Calculated properties

[r2SCAN+rVV10] rubidium lead uranium sulfide (Rb₄PbU₃S₁₂) (Im3̄m, no. 229): rubidium 4p occupation number per atom = 6.0, band center ε_4p − E_VBM of occupied Rb states = -10.21 eV, lead 6s occupation number per atom = 1.8, band center ε_6s − E_VBM of occupied Pb states = -6.86 eV, lead 6p occupation number per atom = 1.6, uranium 6d occupation number per atom = 3.0
[r²SCAN] intermetallic WRh₂Ir (Cmcm, no. 63): tungsten 5d occupation number per atom = 4.8, occupied W 5d band center relative to the Fermi level = -3.75 eV, rhodium 4d occupation number per atom = 8.2, occupied Rh 4d band center relative to the Fermi level = -3.60 eV, iridium 5d occupation number per atom = 7.8, occupied Ir 5d band center relative to the Fermi level = -3.91 eV
[r²SCAN] Ba5Pb3Cl (C2/m): barium 5p occupation number per atom = 6.0, occupied Ba 5p band center relative to the Fermi level = -14.32 eV, lead 6s occupation number per atom = 1.8, occupied Pb 6s band center relative to the Fermi level = -7.92 eV, lead 6p occupation number per atom = 4.0, occupied Pb 6p band center relative to the Fermi level = -1.05 eV
[r²SCAN] intermetallic YNiAl₄ (Cmcm, no. 63): yttrium 4d occupation number per atom = 2.4, occupied Y 4d band center relative to the Fermi level = -2.51 eV, nickel 3d occupation number per atom = 8.9, occupied Ni 3d band center relative to the Fermi level = -2.61 eV, aluminum 3p occupation number per atom = 2.2, occupied Al 3p band center relative to the Fermi level = -3.52 eV
[r²SCAN] CdGa4As4S (R3m): cadmium 4d occupation number per atom = 10, band center ε_4d − E_VBM of occupied Cd states = -8.64 eV, gallium 4s occupation number per atom = 1.1, band center ε_4s − E_VBM of occupied Ga states = -7.01 eV, gallium 4p occupation number per atom = 1.8, arsenic 4s occupation number per atom = 1.5
[r2SCAN+rVV10] K6PtAs2 (R-3m): arsenic 4p occupation number per atom = 4.6, occupied As 4p band center relative to the Fermi level = -1.69 eV
[r2SCAN+rVV10] Pb₂OI₂ (C2/m, no. 12): iodine 5p occupation number per atom = 5.3, band center ε_5p − E_VBM of occupied I states = -1.57 eV
[r²SCAN] ZrMo (Imma): zirconium 4d occupation number per atom = 3.0, occupied Zr 4d band center relative to the Fermi level = -1.76 eV, molybdenum 4d occupation number per atom = 5.3, occupied Mo 4d band center relative to the Fermi level = -1.88 eV
[r²SCAN] intermetallic La₆CuZn₅ (Immm, no. 71): zinc 3d occupation number per atom = 9.9, occupied Zn 3d band center relative to the Fermi level = -7.19 eV
[r²SCAN] lanthanum iridium arsenide (LaIrAs) (I4₁md, no. 109): lanthanum 5d occupation number per atom = 2.0, occupied La 5d band center relative to the Fermi level = -2.80 eV, lanthanum 4f occupation number per atom = 0.2, occupied La 4f band center relative to the Fermi level = -1.77 eV, iridium 5d occupation number per atom = 8.1, occupied Ir 5d band center relative to the Fermi level = -2.50 eV
[r²SCAN] Li₂HfTiPt₂In₂ (P4̄m2, no. 115): indium 5s occupation number per atom = 1.1, band center ε_5s − E_VBM of occupied In states = -6.20 eV, indium 5p occupation number per atom = 2.8, band center ε_5p − E_VBM of occupied In states = -2.52 eV
[r²SCAN] intermetallic La₃Pt₄In₄ (Immm, no. 71): lanthanum 5d occupation number per atom = 2.0, occupied La 5d band center relative to the Fermi level = -2.76 eV, lanthanum 4f occupation number per atom = 0.2, occupied La 4f band center relative to the Fermi level = -2.14 eV, platinum 5d occupation number per atom = 9.0, occupied Pt 5d band center relative to the Fermi level = -3.38 eV